When *CH₃OH → *CH₃O + *H on the Si/Ti-terminated Ti₅Si₃(0001) facet is calculated with harmonic transition-state theory on optB88-vdW//rev-vdW-DF2 (remark: the same calculation in rev-vdW-DF2 missed its lab check on barriers; the program warned about an electronic state; the saddle is mainly another motion than the bond's breaking), the log10 of the forward rate coefficient in s⁻¹ at 200 °C is 11.4, the log10 of the forward rate coefficient in s⁻¹ at 300 °C is 11.6, the log10 of the forward rate coefficient in s⁻¹ at 400 °C is 11.7, the log10 of the reverse rate constant in s⁻¹ at 300 °C, per site at unit coverages is -14.2 and the log10 of the reaction probability per gas-surface collision at 300 °C is 0.0.
When Pd at the Σ11 (113)[1-10] symmetric tilt grain boundary in fcc Ir (one solute atom per 0.86 nm²) is calculated with DFT-PBEsol (remark: only its sign in r2SCAN was checked against measurements), the Δ(2γ_int) per solute atom in the Rice-Wang model, solute at its most stable site on either fracture surface (negative = embrittling) is -0.70 eV.
We ran r²SCAN + one-dimensional multiphonon theory with HSE06 coupling on V(Hf) in HZO (space group Pc) (net spin 0 μB at charge 0 and 1 μB at charge -1) (remark: the same atoms are lower as another defect; a lower electronic state was found; the carrier changes its orbital on the way; one vibration describes it poorly; the host also self-traps holes; other routes probably dominate; such values missed their lab check badly, and real capture can be far faster) and found that its direct multiphonon hole capture cross-section at room temperature, charge state -1 is 5.7e-21 cm².
We ran HSE06 + one-dimensional multiphonon theory on the In(Si)–Niᵢ center in c-silicon (net spin 1 μB at charge 0 and 0 μB at charge -1, in a metastable form at charge -1) (remark: other routes probably dominate; depends on where the coupling is taken; such values missed their lab check badly, and real capture can be far faster) and found that its electron capture cross section by direct multiphonon emission at room temperature for the defect in charge state 0 is 8.5e-19 cm², its electron capture cross section by direct multiphonon emission at 150 K for the defect in charge state 0 is 6.3e-20 cm², its electron capture cross section by direct multiphonon emission at 450 K for the defect in charge state 0 is 3.7e-18 cm², its electron capture coefficient C_n at room temperature by direct multiphonon capture, initial charge state 0 is 1.8e-11 cm³/s and its thermal activation energy of σ_n near 300 K, electron capture at q = 0 is 0.10 eV.
When the band of the bend of OH bonded to Si (mixed with the bend of OH bonded to B; one mode per cell) at the reacting site after the step B-O-H* + Hf(NMe2)4 → B-O-Hf(NMe2)3* + HNMe2 (earlier: BCl3 binds at O-H and loses Cl as HCl, then H2O replaces the grafted group's Cl with OH, releasing HCl (twice)) on (101)-oriented alpha-cristobalite SiO₂ with 4.9 Q3 Si-OH surface sites per nm² (1.6 nm² cell) is calculated with rev-vdW-DF2 (remark: such values missed their lab check in r2SCAN+rVV10; the product may have lower forms), the ν̃_harm is 1061 cm^-1.
When Fe(Li) in trigonal lithium niobate is calculated with DFT-r2SCAN, the Fe–O nearest-neighbour bond length for charge +1 is 2.04 angstrom, the off-center displacement of Fe (charge state +1) is 0.15 angstrom, the Fe–O nearest-neighbour bond length for charge 0 is 2.03 angstrom, the off-center displacement of Fe (charge state 0) is 0.26 angstrom, the Fe–O nearest-neighbour bond length for charge -1 is 2.11 angstrom and the off-center displacement of Fe (charge state -1) is 0.26 angstrom.
We ran PBEsol on HSE06 geometries on the C(Si)–Hf(Si) center in beta-silicon nitride (charge +1, spin 1/2, about C1 symmetry, nucleus: Si with 4 N at 1.73 to 1.74 Å, 1.73 Å from the atom with the most spin) (remark: the isotropic part lacks core polarization) and found that its ²⁹Si a_iso is 22.7 MHz and its ²⁹Si anisotropic HFCC A_aniso (A∥ = A_iso + 2A_aniso) is 0.74 MHz.
When gaseous SeHBr (name: bromohydridoselenium) is calculated with binary-encounter-Bethe (BEB) theory on G0W0 levels//ωB97X-D3(BJ) (remark: not checked against measurements), the electron energy E_max at peak ionization cross section is 58 eV.
We ran a mean-field microkinetic model on RPBE//rev-vdW-DF2 (worse than guessing on published processes) on thermal ALD of Mo on Mo(110) from Mo(C6H6)2, then O2, then CH3OH (doses: 10 Pa for 2 s then 100 Pa for 10 s then 100 Pa for 10 s, with 5 s purges) (remark: this model missed its lab check; the model has no sink for the precursor's carbon, so any that stays limits growth; saturation is unsure, as dense layers rebuild the surface; self-limited growth; growth that counts as self-limited may still rise with the dose) and found that its net growth per cycle (GPC) of Mo at 200 °C is 27 atoms/nm².
When the etch step SOCl2(g) → Cl (on 2 In) + SOCl (on 1 In and 1 O), with the surface's In-O parted (SOCl2 breaking its S-Cl bond) on bare bixbyite In2O3(111) (1.78 nm² cell) is calculated with rev-vdW-DF2//r²SCAN+rVV10 (remark: not checked against measurements), the reaction barrier measured from the adsorbed initial state is 0.15 eV, the relative TS energy (separated reactants = 0) is -0.74 eV and the back-reaction barrier is 1.71 eV.
When a substitutional fluorine impurity (F_O) in an amorphous oxide of In and Zn in the atomic ratio 1:1 (Fermi level at the conduction band minimum, against ½F2 and ½O2) is calculated with HISS (remark: a learned potential made the glass; not checked against measurements; some sites trap no further electrons), the site-to-site standard deviation of the formation energy in charge state +1 is 0.39 eV.
When intact adsorbed acetic acid on pristine anatase TiO₂(101) (coverage 0.86 per nm²) is calculated with r²SCAN on r²SCAN+rVV10 geometries, the change in the vacuum energy level from the adsorbate-free to the adsorbate-covered surface is -0.64 eV.
When the H-transfer step CH₃OH(ad) + hfac(ad) → CH₃O(ad) + hfacH(ad) on the (100) facet of Rh (Hhfac: hexafluoroacetylacetone (enol), hfac: hexafluoroacetylacetonate) is calculated with optB88-vdW//rev-vdW-DF2 (remark: not checked against measurements), the reaction energy relative to isolated adsorbed species, without coadsorbate interactions is -0.35 eV.
When an O atom (bonded to 3 In and 1 Zn at 1.97 to 2.39 Å) in amorphous In-Ga-Zn oxide (In:Ga:Zn = 3:2:1) (defect-free, quenched sample 8) is calculated with DFT-r2SCAN (remark: such values missed their lab check; a learned potential made the glass; the sign means little, as η is near 1), the oxygen-17 quadrupolar coupling C_Q is -2.02 MHz and the quadrupolar asymmetry parameter η_Q is 0.90.
When an In atom (bonded to 5 O; 3.81 Å from the defect) at interstitial H (charge -1; as a hydroxyl; nearest metals In at 2.4 Å, Ga at 2.4 Å, Ga at 2.5 Å, Ga at 2.8 Å and Ga at 3.1 Å) in a-InGaO (In:Ga = 1:1) is calculated with DFT-r2SCAN (remark: such values missed their lab check, which had only other elements; a learned potential made the glass; it may ionize in a larger cell; metals trap two of the electrons, and in HSE06 such forms are almost never as stable as charge +1), the ¹¹⁵In NMR quadrupolar coupling parameter C_Q is 141 MHz and the quadrupolar asymmetry parameter η_Q is 0.75.
We ran HSE06 ΔSCF on an O atom (bonded to 3 Hf at 2.00 to 2.20 Å; 2.7 Å from the defect's centre; 4.8 Å into the amorphous HfO2 from the SiO2/HfO2 interface nearest the channel's lower face) at interstitial H (charge -1; 3.7 Å into the amorphous HfO2 from the SiO2/HfO2 interface nearest the channel's lower face) in a stack of HfO2/SiO2 on Si(110) (remark: atoms' shifts narrowly missed their lab check; one small model of the interface; includes a wider rearrangement of the stack) and found that its ΔE_B(O 1s) relative to the same atom in the defect-free system is -0.16 eV.
We ran LAK ΔSCF on r²SCAN geometries on a Ga atom (with a share of the trapped electrons; neighbours O at 1.94, 1.98 and 2.00 Å; nearest metal Zn at 2.49 Å; 4.29 Å from the defect) at interstitial H (charge -1; as a hydroxyl; nearest metals Zn at 2.4 Å, Zn at 2.5 Å, Zn at 2.6 Å, Zn at 2.7 Å and In at 2.8 Å) in amorphous In-Ga-Zn oxide (In:Ga:Zn = 1:1:2) (remark: not checked against measurements; a learned potential made the glass; it may ionize in a larger cell; metals trap two of the electrons, and in HSE06 such forms are almost never as stable as charge +1; without the cell's charged background, about 0.2 eV higher per unit of positive charge) and found that its core-electron binding energy shift ΔCEBE of Ga 2p from the Ga mean in the defect-free film is -0.70 eV.
We ran PW6B95-D3(BJ)//ωB97X-D3(BJ) on the reactant complex of the gas-phase addition Mo((CH3)3CN)2(N(CH3)2)2 + BH3 → MoH(BH2NC(CH3)3)((CH3)3CN)(N(CH3)2)2 (singlet) (remark: not checked against measurements) and found that its 298 K enthalpy referenced to the isolated reactants is -168.6 kJ/mol.
We ran r²SCAN+rVV10 on rev-vdW-DF2 geometries on an ordered monolayer of the alcohol C18H38O (R-OH → RO* + ½ H2, R = octadecyl) on Cu(100) (clean surface) (5.26 molecules per nm², 2 per cell) (remark: not checked against measurements) and found that its ΔE_rxn per molecule (vs uncoated surface + gas, negative if favourable) is -2.11 eV and its bare-surface work function Φ_0 is 4.66 eV.
When the C(O)–V(O) center in β-gallium oxide (on the O site with 4 Ga neighbours at a mean 2.01 Å and the O site with 3 Ga neighbours at a mean 1.87 Å, net spin 1 μB at charge -1 and 0 μB at charge -2, in a metastable form at charge -1) is calculated with HISS + one-dimensional multiphonon theory with HSE06 coupling (remark: one charge is never the lowest (negative U); such values missed their lab check badly, and real capture can be far faster), the electron capture cross section by direct multiphonon emission at room temperature for the defect in charge state -1 is 4.9e-18 cm².
When Co(Al) in 2H-aluminum nitride (charge +1, spin 5/2, about C3v symmetry, nucleus: Al with 4 N at 1.89 Å, 4.99 Å from the atom with the most spin) is calculated with DFT-HSE06, the ²⁷Al quadrupolar coupling constant is 0.83 MHz, the electric field gradient asymmetry parameter is 0.00 and the N↑ − N↓ in the atom's Voronoi cell is 0.000 electrons.
We ran DFT-r2SCAN on a suspended (010)-oriented film, 1.16 nm in thickness, of Cu₃Al (space group Pmmn) (with the a axis shorter than b, 9 atomic layers, both faces Al/Cu-terminated) (remark: not checked against measurements) and found that its formation energy per atom relative to the bulk compound at 0 K (chemical potential of excess atoms taken from aluminum metal) is 0.189 eV per atom and its 0 K surface excess energy per nominal area with a metallic Al reservoir for off-stoichiometric atoms is 1.46 J m-2.
When the aqueous cleavage of the Si-N bond of Si(NH2)2F-N(SiH3)2 (a cluster model of silicon nitride) by HO2⁻ (keeping its O-O bond) (3 further explicit waters, etchant at 1 mol/L, associative path) is calculated with r²SCAN-D4/SMD//B3LYP-D4 (remark: this method missed its lab check; the change with temperature is unreliable; probably overstates the barrier, as another protonated group would leave first; ωB97M-V's Si-N barriers are far below those from measured etch rates), the log10 k (Eyring, per bond, k in s⁻¹, 80 °C, 1 M etchant) is 2.0.
We ran HSE06 on r²SCAN geometries on an O atom (bonded to 1 Ga and 3 Zn; 3.42 Å from the defect) at interstitial H (charge -1; as H on metal; nearest metals Ga at 1.6 Å, Zn at 2.2 Å, Ga at 2.5 Å, Zn at 2.9 Å and Zn at 3.0 Å) in a-GaZnO (Ga:Zn = 1:1) (remark: such values missed their lab check; a learned potential made the glass; usually not the lowest form at this charge) and found that its oxygen-17 quadrupolar coupling C_Q is -3.96 MHz.
We ran LAK on r²SCAN geometries on an O atom (neighbours Zn at 1.95 Å (which has 4 O), In at 2.10 Å (5 O), In at 2.20 Å (5 O), In at 2.37 Å (6 O); 1.8 Å from the defect) at an O vacancy (charge +2; the missing O was bonded to 2 In and 2 Zn; nearest metals Zn at 1.8 Å, Zn at 2.0 Å, In at 2.4 Å, In at 2.4 Å and Ga at 3.1 Å) in amorphous In-Ga-Zn oxide (In:Ga:Zn = 5:1:3) (remark: such values missed their lab check; a learned potential made the glass; includes a lasting rearrangement of the glass; the sign means little, as η is near 1) and found that its oxygen-17 quadrupolar coupling C_Q is 1.32 MHz and its quadrupolar asymmetry parameter η_Q is 0.96.
We ran RPBE//rev-vdW-DF2 on the reaction Ni(tmeda)* → Ni* + tmeda* on Al-terminated Ni2Al3(10-11) (tmeda: tetramethylethylenediamine) (remark: the surface itself rearranges) and found that its E_TS − E_IS, with the adsorbed reactant as initial state is 1.44 eV.
We ran RPBE//r²SCAN+rVV10 on the etch step *TaBr + *Br → TaBr2(g) (the Ta is an adatom, and takes Br from the terrace) on (110) surface of tantalum carrying 0.8 Br per nm² on the terrace (1.23 nm² cell) (remark: not checked against measurements; its electronic state is in doubt) and found that its E_a is 0.54 eV and its backward barrier from the adsorbed product state is 0.27 eV.
When the Mg(Ga)–V(As) center in zinc-blende gallium arsenide (space group F4̄3m) (in its lowest form at each charge) is calculated with DFT-HSE06, the formation energy change ΔE_form of the defect in charge state 0 for a -1.5% hydrostatic change in cell volume is -67 meV, the formation energy change ΔE_form of the defect in charge state 0 for a +1.5% hydrostatic change in cell volume is 42 meV, the strain-induced change in formation energy of the defect in charge state 0, most favourable orientation, (001) biaxial strain of -2% is -144 meV, the strain-induced change in formation energy of the defect in charge state 0, most favourable orientation, (001) biaxial strain of +2% is 15 meV, the E_form(ε = -1%) − E_form(ε = 0), uniaxial σ ∥ [110], q = 0, lowest-energy orientation is -57 meV and the E_form(ε = +1%) − E_form(ε = 0), uniaxial σ ∥ [110], q = 0, lowest-energy orientation is -17 meV.
When the C(O)–La(Hf) center in monoclinic hafnium oxide (charge +3, on the O site with 3 Hf at 2.04 to 2.14 Å) is calculated with DFT-r2SCAN, the Bader charge on a single O atom at 4.6 Å from the defect centre is -1.31 e.
We ran B3LYP-D4/C-PCM on the third transition state in the aqueous cleavage of the Si-O bond of SiF₃-OSi(OH)₃ (a cluster model of SiO₂) by acid hydrolysis with H₃O⁺ (6 further explicit waters, etchant at 1 mol/L, associative path; at this point: Si-O breaks) and found that its Si–O distance to the leaving group is 2.162 angstrom and its absolute value of the imaginary frequency is 110 cm^-1.
When V-doped 3C-SiC (F-43m) with 3.12% of the C sites substituted (1.5×10²¹ cm⁻³) (periodic array of neutral dopants, at the undoped r2SCAN lattice, site symmetry 3m, no spin-orbit coupling) is calculated with DFT-r2SCAN (remark: not checked against measurements; its carriers are neither clearly free nor bound), the computed gap between occupied and unoccupied bands of the doped supercell at the sampled k-points is 0.062 eV.
When Zn(Si) in zinc-blende SiGe (an ordered alloy, charge -1, spin 1/2, about Cs symmetry, nucleus: Ge with 3 Si at 2.38 to 2.41 Å and 1 Zn at 2.39 Å, 3.93 Å from the atom with the most spin, mean of 2 alike) is calculated with r²SCAN on HSE06 geometries (remark: probably depends on the cell's size; the isotropic part lacks core polarization), the ⁷³Ge isotropic HF parameter a is -4.42 MHz and the anisotropic ⁷³Ge hyperfine coupling constant b (A∥ = a + 2b) is -1.60 MHz.